Computed values

G0W0@r²SCAN predicts that Ga5O6N [C2/m] (gap: G0W0, wavelength: 589, thickness: 500) has a theoretical G₀W₀ quasiparticle gap to which the spectrum is aligned of 4.28 eV.